Computed values

Formula & Space group & Method & Superconducting temperature by anisotropic Eliashberg theory in r2SCAN [K] \\
\hline
Sc3SnN2 & P63/mmc & anisotropic Eliashberg theory in r²SCAN & 0.0 \\
thorium niobium carbide (ThNbC₂) & R3̄m & anisotropic Eliashberg theory in r²SCAN & 9.1 \\